r2SCAN+rVV10 predicts that Y₂RuO₅(O₂) (space group P-1) has a theoretical density of 5.26 g/cc, an energy relative to competing phases of 41 meV per atom and a cohesive energy Ec of 5.91 eV per atom.

DFT (r2SCAN) predicts that HfO2 (space group P42/nmc) has a theoretical density of 10.50 g/cc, an energy relative to competing phases of 48 meV per atom and a cohesive energy Ec of 7.77 eV per atom. When HfO2 (monoclinic, P21/c) is measured, the cohesive energy is 7.6959 eV per atom (0 K). When HfO2 (tetragonal, P42/nmc) is measured, the density is 10 g/cm³ (high-temperature form).

DFT (r2SCAN) gives Cu₃SiO₅ (space group P2₁/m) a theoretical density of 4.97 g/cc, an energy relative to competing phases of 110 meV per atom and a cohesive energy Ec of 4.81 eV per atom.

DFT (r2SCAN) gives Fe₂Ga₂Te₅ (space group R-3m) a theoretical density of 5.78 g/cc, a cohesive energy Ec of 3.11 eV per atom and an electronic density of states at the Fermi level N(EF) of 0.133 per eV per atom.

DFT (r2SCAN) gives HfZrTiMo3 (space group P-6m2) a theoretical density of 9.25 g/cc, a cohesive energy Ec of 5.73 eV per atom and an electronic density of states at the Fermi level N(EF) of 0.77 per eV per atom.

DFT (r2SCAN) gives Sr₂PbTiO₆ (space group P2₁/c) a theoretical density of 6.59 g/cc, an energy relative to competing phases of 33 meV per atom and a cohesive energy Ec of 5.47 eV per atom.

r2SCAN+rVV10 gives Bi₃O₄ (space group P1) a theoretical density of 9.14 g/cc, an energy relative to competing phases of 43 meV per atom, a cohesive energy Ec of 3.96 eV per atom and an electronic density of states at the Fermi level N(EF) of 0.03 per eV per atom.

DFT (r2SCAN) predicts that BaY2TiO6 (space group Pnma) has a theoretical density of 4.98 g/cc, an energy relative to competing phases of 51 meV per atom and a cohesive energy Ec of 6.79 eV per atom.

r2SCAN+U gives FeCrO3 (space group C2/m) a theoretical density of 4.79 g/cc. Experimentally, FeCrO3 (R-3c) has a density of 5 g/cm³.

DFT (r2SCAN) gives Ta₂NiO₄Se₂ (space group C2/c) a theoretical density of 7.60 g/cc, an energy relative to competing phases of 60 meV per atom and a cohesive energy Ec of 6.20 eV per atom.

DFT (r2SCAN) predicts that Ga2HfO3 (space group P21/c) has a theoretical density of 7.25 g/cc, an energy relative to competing phases of 51 meV per atom, a cohesive energy Ec of 5.87 eV per atom and an electronic density of states at the Fermi level N(EF) of 0.05 per eV per atom.

DFT (r2SCAN) predicts that Ru5B2 (space group P-6m2) has a theoretical density of 10.81 g/cc, an energy relative to competing phases of 38 meV per atom, a cohesive energy Ec of 6.43 eV per atom and an electronic density of states at the Fermi level N(EF) of 0.48 per eV per atom.

DFT (r2SCAN) gives GaRuO₃ (space group P-3m1) a theoretical density of 6.85 g/cc, an energy relative to competing phases of 352 meV per atom, a cohesive energy Ec of 4.76 eV per atom and an electronic density of states at the Fermi level N(EF) of 0.19 per eV per atom.

DFT (r2SCAN) predicts that Cu2GeO5 (space group P-1) has a theoretical density of 5.65 g/cc, an energy relative to competing phases of 96 meV per atom and a cohesive energy Ec of 4.21 eV per atom.

DFT (r2SCAN) gives YScV₂Ge₂ (space group I4mm) a theoretical density of 5.49 g/cc, an energy relative to competing phases of 35 meV per atom, a cohesive energy Ec of 4.89 eV per atom and an electronic density of states at the Fermi level N(EF) of 0.39 per eV per atom.

DFT (r2SCAN) predicts that Sr2ZnGeS5 (space group Cmce) has a theoretical density of 3.63 g/cc, an energy relative to competing phases of 69 meV per atom and a cohesive energy Ec of 4.06 eV per atom.

r2SCAN+rVV10 gives Cs₃SrPtBi (space group Pmn2₁) a theoretical density of 5.89 g/cc and a cohesive energy Ec of 2.67 eV per atom.

DFT (r2SCAN) gives Sr₂Zn₂(SO₄)₃S (space group P-1) (non-spin-polarized) a theoretical density of 3.64 g/cc and a cohesive energy Ec of 4.59 eV per atom.

r2SCAN+rVV10 predicts that GaP₃N₆ (space group P2₁/c) has a theoretical density of 3.79 g/cc, an energy relative to competing phases of -18 meV per atom and a cohesive energy Ec of 4.78 eV per atom.

r2SCAN+rVV10 gives NbNF₂ (space group P2₁/c) a theoretical density of 4.65 g/cc, an energy relative to competing phases of 10 meV per atom and a cohesive energy Ec of 5.80 eV per atom.

r2SCAN+U gives CaCu2MnTc4O12 (space group Immm) a theoretical density of 6.24 g/cc and an energy relative to competing phases of 21 meV per atom.

DFT (r2SCAN) gives ordered Sn₀.₅Ge₀.₅ (space group Pmma) a theoretical density of 5.50 g/cc, an energy relative to competing phases of 72 meV per atom, a cohesive energy Ec of 3.50 eV per atom and an electronic density of states at the Fermi level N(EF) of 0.05 per eV per atom.

r2SCAN+U predicts that ZnNiFeInO₅ (space group P3m1) has a theoretical density of 6.07 g/cc and an energy relative to competing phases of 96 meV per atom.

r2SCAN+rVV10 predicts that HgSnAs₂ (space group I-42d) has a theoretical density of 6.93 g/cc, an energy relative to competing phases of 18 meV per atom, a cohesive energy Ec of 2.62 eV per atom and an electronic density of states at the Fermi level N(EF) of 0.01 per eV per atom.